Calculated properties

## Ba3S2Te in P-3m1
PBEsol results
lowest optical-branch frequency at the BZ center (negative for an imaginary mode): 59.69 cm⁻¹
average high-frequency dielectric constant: 5.569
κl,avg (300 K): 2.692 W m-1 K-1
κph(300 K) perpendicular to the c axis: 2.557 W m-1 K-1
lattice thermal conductivity parallel to c (300 K): 2.961 W m-1 K-1
orientation-averaged phonon thermal conductivity at 300 K for isotopically pure material: 2.708 W m-1 K-1

## Ti2AgB2 in Cmmm
PET-OMAD-S (machine-learned potential) results
remark: without LO-TO splitting
highest-frequency Γ mode without LO–TO splitting: 893 cm⁻¹

## Zr2V3Ir in R-3m
PBEsol results
lowest optical-branch frequency at the BZ center (negative for an imaginary mode): 147.7 cm⁻¹

## Nb5Mo3 in P4/mmm, -1% biaxial strain in the (100) plane
r2SCAN results
remark: without LO-TO splitting
highest-frequency Γ mode without LO–TO splitting: 255 cm⁻¹

## InGaSb2 in C222
MACE-MPA-0 (machine-learned potential) results
isotropic shear modulus μ (Hill approximation): 16.86 GPa
Hill-averaged Young's modulus: 45.22 GPa
polycrystalline Poisson's ratio ν (Hill average): 0.341
longitudinal wave velocity of the polycrystalline aggregate: 3.204 km s⁻¹
shear sound speed (polycrystalline): 1.573 km s⁻¹
θD from elastic constants: 177.4 K

## Y6P3TeSe2 in C2/m
r2SCAN results
crystal density: 5.189 g/cc
⟨dNN⟩: 2.817 angstrom
unit-cell edge length a: 7.037 angstrom
unit cell dimension b: 12.19 angstrom
cell parameter along the c axis: 7.198 angstrom
lattice parameter β (conventional cell): 109.0 deg

## MoCo3 in Pm-3m
optB86b-vdW results
density of states within about 0.4 eV of the Fermi energy: 0.993 states/eV per atom
spin polarization near the Fermi level: -1.10 %
max. atomic spin moment ms: 0.181 μB

## Sr3GeO in Imma, on the lattice of Ba3GeO
MACE-MPA-0 (machine-learned potential) results
remark: without LO-TO splitting
highest-frequency Γ mode without LO–TO splitting: 191 cm⁻¹

## Ba3FeBi2O9 in P-3m1
OFR2 results
theoretical bandgap energy: 0.00 eV

## MnCo2Ga3 in P4/mmm
r2SCAN-L results
total magnetic moment per atom: 0.41 Bohr magnetons per atom

## RbBrF in I4/mmm
PBEsol results
elastic stiffness coefficient c13: 12.12 GPa
elastic stiffness coefficient c33: 66.63 GPa
elastic stiffness coefficient c44: 4.20 GPa
polycrystalline Poisson's ratio ν (Hill average): 0.325
longitudinal wave velocity of the polycrystalline aggregate: 2.907 km s⁻¹
shear sound speed (polycrystalline): 1.482 km s⁻¹

## Hg4CdSe2Te3 in Imm2
PBEsol results
volume per atom: 32.0 Å^3/atom